First-principles data

According to r2SCAN, tetragonal Mo₅Mn(203) in P4/mmm has a WF of 4.21 eV. According to r2SCAN, tetragonal MnNi₂In₄(113) in P4/mmm has a WF of 4.29 eV. According to r2SCAN, the (001) surface of Ti4TaC4 in I4/m has a WF of 3.89 eV. According to r2SCAN, the (11-20) surface of Co3Al2Si in P-3m1 has a WF of 4.81 eV.